## red lead (Pb₃O₄)
HSE06 results
computed largest eigenvalue gap in the neighborhood of the Fermi level: 2.169 eV
computed occupied-unoccupied gap: 2.169 eV
observed: band gap = 2.25 eV (red lead)

## tetragonal Mo₆NbTa in P4/mmm, Ta(Nb)×, 32-atom supercell, referenced to the pure elements
mBEEF results
remark: doubtful: it includes the strain energy of another functional's geometry
E_f: -0.12 eV